Formula, System, Method, Remark, Result
"Ru/o-Hf₀.₅Zr₀.₅O₂/Ru stack in short circuit ((111)-oriented Pca2_1 film, (0001)-oriented metal)", "6 cation planes thick, ordered alloy, hcp Ru strained to fit the film, abrupt single-domain model, polarization counted from cubic fluorite, with 1/2 N added for each outermost cation at its top interface, polarized toward the top interface, at the interface that the polarization points away from", r²SCAN+rVV10, not checked against measurements, areal density of contacts from the film's O to the electrode's Ru 11.0 per nm²; shortest length of contacts from the film's O to the electrode's Ru 1.98 Å; mean length of contacts from the film's O to the electrode's Ru 2.18 Å; areal density of contacts from the film's Zr to the electrode's Ru 17.7 per nm²; shortest length of contacts from the film's Zr to the electrode's Ru 2.97 Å; mean length of contacts from the film's Zr to the electrode's Ru 3.45 Å
H-passivated Si(100)-2×1 with each dimer atom bonded to one H, "reaction AsH3 → AsH2* + H* (opening one of the surface's Si-Si bonds), surface cell area 1.18 nm², p = 10 Pa", transition-state theory on rev-vdW-DF2//r²SCAN+rVV10, this method missed its lab check on sticking probabilities, Arrhenius activation energy of the reaction from the adsorbed state (250 °C) 1.68 eV; log10 of the rate constant of the reaction from the adsorbed state in s⁻¹ (250 °C) -4.5; log10 of the reverse rate constant in s⁻¹ (250 °C) -5.9; log10 of the reaction probability per collision (250 °C) -18.1
two-atom system of uncharged In and Cs in free space, "lowest-energy state found, separate α and β spatial orbitals", scalar-relativistic Hartree-Fock, unlike r2SCAN's, net number of unpaired spins (0.6 Å apart) 2; net number of unpaired spins (0.7 Å apart) 4
C₂H₆(ads) on NiAl(110) with Al/Ni termination, -, rev-vdW-DF2, -, zero-point energy change on adsorption 0.01 eV; net Bader charge on the adsorbate -0.05 e; work function change on adsorption (one adsorbate per 0.94 nm²) -0.08 eV; highest harmonic wavenumber of the adsorbate 3004 cm-1
gaseous SiMe2(NMe2)⁻, "singlet, anion of: (dimethylamido)dimethylsilicon", ωB97X-D3(BJ), -, Hirshfeld charge on the Si atom -0.10 e; Hirshfeld charge on each methyl ligand -0.27 e; Hirshfeld charge on the dimethylamido ligand -0.36 e
amorphous InGaZnO₄, "O atom (bonded to 1 Ga and 2 Zn; 3.61 Å from the defect) at an O vacancy (charge +2; the missing O was bonded to 1 In, 1 Ga and 1 Zn; nearest metals Zn at 2.3 Å, In at 2.6 Å, Ga at 2.7 Å, Zn at 3.2 Å and In at 3.4 Å)", HSE06 on r²SCAN geometries, such values missed their lab check; a learned potential made the glass, quadrupole coupling C_Q of ¹⁷O 5.57 MHz
tetragonal (P42/nmc) Hf₀.₅Zr₀.₅O₂:Yb with Yb at a cation-site fraction of 6.25% and compensating V_O at an O-site fraction of 1.56%, "cell and ions relaxed to zero stress, single Hf₁₅Zr₁₅Yb₂O₆₃ SQS cell", r²SCAN+rVV10, -, volume per cation site 33.30 Å³
3C-SiC, "interstitial phosphorus, q = +5, without phonon-carrier scattering", HSE06 (partly with r²SCAN force constants) + T-matrix and Boltzmann transport, "the same calculation in r2SCAN missed its lab check on dopants that give free carriers; the defect's scattering is probably a little low; may not be converged in the phonon mesh; rough, as it's largely extrapolated to long waves", lattice thermal conductivity at 300 K (1e21 defects/cm³) 119 W/(m K)
the aqueous cleavage of the Si-O bond of Si(NH2)3-OSiH3 (a cluster model of silicon oxynitride) by HF, "3 further explicit waters, etchant at 1 mol/L, an alternative to the lowest path found, associative path", r²SCAN-D4/SMD//B3LYP-D4, this method missed its lab check, Gibbs energy barrier at 25 °C (largest rise from the reactants or any minimum reached first) 80.1 kJ/mol
Cu2O(100) with 5.6 bridging OH per nm² (a model of copper's native oxide), "reaction O-[C4H12NSi]* + MoCl5 → O-MoCl4* + [C4H12NSi]Cl at a full inhibitor layer of bis(dimethylamino)dimethylsilane (bound by SiMe2(NMe2)2 + H* → SiC4H12N* + C2H7N; 1.4 per nm²), 1.43 nm² cell, gas at 10 Pa", transition-state theory on r²SCAN+rVV10, not checked against measurements; with estimated vibrations, log10 of the prefactor of the reaction from the adsorbed state in s⁻¹ (400 °C) 13.5; log10 of the rate constant of the reaction from the adsorbed state in s⁻¹ (400 °C) -1.9
non-crystalline Si₃N₄ with 4.3 surface NH₂ and 4.3 surface NH per square nanometer, "HfI4 adsorbed on a full inhibitor layer of acetylacetone (enol) (bound by Hacac + NH2* → C5H7O2* + NH3; 3.4 per nm²), cell footprint 1.16 nm²", rev-vdW-DF2//r²SCAN+rVV10, not checked against measurements; one patch of a glass that a learned potential made; the slab has a lower form, molecular adsorption energy (negative if bound) -1.36 eV
surface reaction MoI₂(ads) + H(ads) → MoI(ads) + HI(ads) on Si-terminated hexagonal MoSi₂(10-11), -, harmonic transition-state theory on optB88-vdW//rev-vdW-DF2, "the same calculation in rev-vdW-DF2 missed its lab check on barriers; the saddle is only one stage's, and another may be higher; DFT didn't follow the whole path", "log10 of the forward rate constant in s⁻¹ (200 °C, per site at unit coverages) -2.7; log10 of the forward rate constant in s⁻¹ (300 °C, per site at unit coverages) 0.1; log10 of the forward rate constant in s⁻¹ (400 °C, per site at unit coverages) 2.0; log10 of the backward rate constant in s⁻¹ (300 °C, per site at unit coverages) 11.2"
the gas-phase dissociative ionization e⁻ + SeH(NH2) → Se(NH2)⁺ + H + 2 e⁻, -, PBE0-D3(BJ)//ωB97X-D3(BJ), not checked against measurements, thermochemical threshold energy at 0 K 11.30 eV
bare Mo(110) versus amorphous SiO2 with 4.1 OH per nm², "initial uptake of tricarbonyl(cycloheptatriene)molybdenum after the inhibitor aniline (100 Pa; a layer with a one-molecule gap in each cell wherever it stays), precursor at 10 Pa", transition-state theory on optB88-vdW//r²SCAN+rVV10 (no better than guessing on published processes), "r2SCAN+rVV10 missed its lab check on sticking probabilities; first steps on ideal surfaces, not a film's selectivity; one patch of a glass that a learned potential made; the limits are for a further step that takes 1 s or no time; the slab has a lower form; this approach missed its lab check on selectivity; uptake on Mo(110) may be too high; uptake on SiO2 may be too low", lower limit of log10 of the uptake rate on Mo(110) over that on SiO2 (150 °C) 0.0; lower limit of log10 of the uptake rate on Mo(110) over that on SiO2 (250 °C) 2.8; lower limit of log10 of the uptake rate on Mo(110) over that on SiO2 (350 °C) 3.2; upper limit of log10 of the uptake rate on Mo(110) over that on SiO2 (150 °C) 3.7; upper limit of log10 of the uptake rate on Mo(110) over that on SiO2 (250 °C) 6.5; upper limit of log10 of the uptake rate on Mo(110) over that on SiO2 (350 °C) 8.3
gaseous CrO2Cl(NH2)⁻, "doublet, anion of: amidochlorodioxochromium", ωB97X-D3(BJ), -, smallest N-Cr-O angle 108 degrees; largest N-Cr-O angle 110 degrees; O-Cr-O angle 117 degrees
atomic B adlayer on Rh(211), 1.07 nm² of surface per periodic cell, optB88-vdW//rev-vdW-DF2, the surface itself rearranges; lies above a mixture of thinner and denser layers in rev-vdW-DF2, "mean formation energy per adsorbate (5.6 per nm², against BH3(g) and H2(g)) -1.72 eV; mean formation energy per adsorbate (11.2 per nm², against BH3(g) and H2(g)) -1.59 eV"